Computed values

rock-salt CsF [Fm-3m], at 2 GPa; GLLB-SC; electron effective mass m*: 0.60 m0